With r2SCAN+rVV10, we obtain for GeHSe (space group Immm) a computed band gap of 0.99 eV.

Calculations on the Cu-Al compound Cu₃Al₂ (space group R3̄m) with r2SCAN meta-GGA yield a DOS at EF of 0.16 per eV per atom.

Calculations on the Zr-Cu compound ZrCu₃ (space group Fm3̄m) with r2SCAN meta-GGA yield a Cu–Cu nearest-neighbor distance of 2.64 Å and a Zr–Cu nearest-neighbor distance of 2.64 Å.

With r2SCAN meta-GGA, we obtain for Ba2Ni3Al9 (space group C2/c) a mean atomic volume of 17.9 Å^3/atom.

Calculations on NiSi3P2 (space group P1) with r2SCAN meta-GGA yield an average QTAIM charge of Ni of -0.46 e, an average QTAIM charge of Si of 1.11 e and an average QTAIM charge of P of -1.44 e.

Calculations on La₂Pt₄CuGe₃ (lanthanum platinum copper germanide) (space group P4̄m2) with r2SCAN meta-GGA yield a 5d orbital population per La atom (occupied states) of 2.1, a DOS-weighted average of E − EF over occupied La 5d states of -2.81 eV, a 4f orbital population per La atom (occupied states) of 0.2, a DOS-weighted average of E − EF over occupied La 4f states of -2.19 eV, a 5d orbital population per Pt atom (occupied states) of 9.0 and a DOS-weighted average of E − EF over occupied Pt 5d states of -3.71 eV.

Calculations on Ca₂CeHfAs₄ (calcium cerium hafnium arsenide) (space group P2/m) with r2SCAN meta-GGA yield a Vzz(Hf) of -4.63 ×10²¹ V/m², a (Vxx − Vyy)/Vzz at the Hf site of 0.23, a Hf quadrupolar coupling magnitude of 377 MHz and a highest Hf NQR frequency of 80.4 MHz.

With r2SCAN meta-GGA, we obtain for SnIn₂Pt₂RhY₃ (space group Amm2) a C_abs/V of a small sphere in water (400–700 nm) of 13 μm²/μm³ and a C_abs/V of a small sphere in water (700–1350 nm) of 7.4 μm²/μm³.